At the PET-OMat-S (machine-learned potential) level, $\mathrm{Mo_{W}}$ in orthorhombic VWN$_2$ [Pmm2] (1 of 8 replaced) shows a substitutional energy of -0.30 eV.

According to r2SCAN+rVV10, Lu$_2$Zr$_2$O$_7$ pyrochlore has a maximum phonon frequency at Γ (simulation cell) of 793.5 1/cm.

At the GGA-PBE level, the (100) surface of FeCl2 [P42/mnm] (11.9 Å film) (remark: not the ground state) shows a spin polarisation near the Fermi level of -100 % and a largest single-site spin moment (m$_{max}$) of 3.404 Bohr magnetons.

According to GGA-PBE, trigonal TaNbC [P3m1] (remark: without LO-TO splitting) has a maximum zone-center phonon frequency (no LO-TO splitting) of 630 1/cm.

At the TPSS level, $\mathrm{Pb_{Pt}}$ in L12 Fe$_3$Pt (x_Pb = 25%) shows a density of states N(E) averaged over approximately E$_F$ ± 0.4 eV of 1.020 states/eV per atom, a spin polarisation near the Fermi level of -45.57 %, a total spin moment m$_s$ of the cell of 31.2 Bohr magnetons and a largest single-site spin moment (m$_{max}$) of 2.531 Bohr magnetons.

According to GGA-PBEsol, monoclinic W$_2$MoSi$_6$(100) [C2/m] (11.8 Å thin film) has an E$_{vac}$ − E$_F$ of 4.47 eV.

At the vdW-DF-cx level, neutral $\mathrm{V_{Al}}$ (site 1 of 8) in orthorhombic Ti$_3$MoAl$_8$ [Imm2] (supercell of 24 atoms) shows a density of states N(E) averaged over approximately E$_F$ ± 0.4 eV of 0.535 states/eV per atom.

According to PBE+D3(BJ), neutral $\mathrm{V_{Si}}$ (site 1 of 6) in monoclinic Si$_2$CGe [Cm] (supercell size: 36 atoms, reference: pure elements) (remark: doubtful: it includes the strain energy of another functional's geometry) has a defect formation energy of 0.04 eV.

At the SevenNet-l3i5 (machine-learned potential) level, orthorhombic RuIr$_3$O$_8$ [Cmmm] shows a bulk modulus K of 256 GPa.

According to GGA-PBE, $\mathrm{In_{Ge}}$ (site 1 of 3) in monoclinic ordered Ge$_{1.5}$Si$_{1.5}$N$_4$ [Cc] (1 of 6 replaced) has a substitutional energy of 2.89 eV.

According to PET-OMat-S (machine-learned potential), tetragonal W$_2$CrReO$_{12}$ [I4/mmm] has a maximum phonon frequency at Γ (simulation cell) of 972.6 1/cm.

At the r2SCAN meta-GGA level, a neutral Ga vacancy in Mo2GaC MAX phase [P63/mmc] (32-atom cell, from the pure elements) shows a defect formation energy of 1.88 eV.

According to SevenNet-0+D3(BJ) (machine-learned potential), triclinic SbI$_3$Cl$_2$F$_6$ [P$\bar{1}$] has a bulk modulus K of 9 GPa.

According to GGA-PBEsol, the (11-20) surface of CdMnSSe [R3m] (3.8 Å film) (remark: not the ground state) has a specific surface energy of 0.34 J/m2.

At the GGA-PBEsol level, InAlSe3 [Cc] shows a formation energy of -0.65 eV atom⁻¹.

According to GGA-PBEsol, $\mathrm{As_{Te}}$ in a sheet of HfSeTe (x_As = 14.3%) has a density of states N(E) averaged over approximately E$_F$ ± 0.4 eV of 0.200 states/eV per atom.

At the WC level, a neutral Ba vacancy in Ba2MgReO6 [Fm-3m] (30-atom cell) shows a total spin moment m$_s$ of the cell of 0.002 Bohr magnetons and a largest single-site spin moment (m$_{max}$) of 0.001 Bohr magnetons.

According to SevenNet-l3i5+D3(BJ) (machine-learned potential), MnBi2Se2Te2 [R-3m] has a Hill-averaged shear modulus G$_H$ of 17.70 GPa, a modulus of elasticity (Hill average) of 46.22 GPa, an elastic stiffness coefficient c$_{11}$ of 69.07 GPa, an elastic stiffness coefficient c$_{12}$ of 33.67 GPa, an elastic stiffness coefficient c$_{13}$ of 28.53 GPa and an elastic stiffness coefficient c$_{33}$ of 46.68 GPa.

According to WC, a 2D form of Hf$_2$ZrSe$_6$ has a CBM depth below vacuum of 5.16 eV.

At the r2SCAN+rVV10 level, a 2D form of orthorhombic PbSnS$_2$ [Amm2] (number of layers: 3) (remark: doubtful) shows a CBM depth below vacuum of 2.50 eV.

At the PET-OMAD-S (machine-learned potential) level, neutral $\mathrm{V_{Te}}$ (site 1 of 2) in trigonal Hg$_3$SeTe$_2$ [P3m1] (supercell size: 24 atoms, reference: pure elements) shows a defect formation energy of 1.60 eV.

At the GGA-PBE level, a 2D form of Janus PtSSe (number of layers: 2) (remark: doubtful) shows a CBM depth below vacuum of 4.25 eV.

At the GGA-PBEsol level, neutral $\mathrm{V_{Ge}}$ (site 4 of 7) in trigonal PbGe$_7$ [P3m1] (32-atom simulation cell, Ge-rich chemical potentials) (remark: doubtful: it includes the strain energy of another functional's geometry) shows a defect formation energy of 0.26 eV.

At the GGA-PBEsol level, trigonal CoPdNi(11$\bar{2}$0) [P3m1] (6.5 Å thin film) shows an E$_{vac}$ − E$_F$ of 4.65 eV.

At the GGA-PBEsol level, tetragonal HfZrZn [I4mm] shows a lattice parameter along the a axis of 3.223 angstrom, a unit cell dimension c of 11.19 angstrom, a density of 9.577 g/cc, a mean NN distance of 2.872 angstrom and a shortest interatomic contact of 2.858 angstrom.

At the GGA-PBEsol level, monoclinic Li$_6$ZnGa$_2$ [C2/m] shows a formation energy of -0.16 eV atom⁻¹.

According to rSCAN, a 2D form of rhombohedral MoS$_2$ (1-layer-thick film) has a calculated direct band gap of 1.777 eV.

According to r2SCAN+rVV10, GeSe2 [P-3m1] (remark: doubtful) has a density of states N(E) averaged over approximately E$_F$ ± 0.4 eV of 0.222 states/eV per atom.

At the r2SCAN meta-GGA level, ferroelectric LiTaO$_3$(11$\bar{2}$0) (10.3 Å thin film) shows an E$_{vac}$ − E$_{VBM}$ of 7.12 eV.

At the PBE+D3(BJ) level, monoclinic CdBiO$_2$Cl [P2$_1$/m] shows a formation energy of -1.26 eV atom⁻¹.

According to SevenNet-l3i5 (machine-learned potential), neutral $\mathrm{Sn_{Si}}$ in cubic ordered Sn$_{0.25}$Si$_{0.75}$C [P$\bar{4}$3m] (supercell size: 64 atoms, reference: pure elements) has a defect formation energy of 2.45 eV.

According to GGA-PBEsol, trigonal CuGaS$_2$(11$\bar{2}$0) [P3m1] (5.6 Å thin film) has a mean NN distance of 2.224 angstrom, a film thickness measured between the outermost atomic centers of 4.338 angstrom and a shortest interatomic contact of 2.155 angstrom.